## NaSrTeI [R3m]
PBEsol results
hole mass (harmonic mean over directions): 0.788 m_e
shear modulus (Hill average): 9.77 GPa
Young's modulus (Hill average): 25.06 GPa
elastic constant C11: 37.77 GPa
elastic constant C12: 13.55 GPa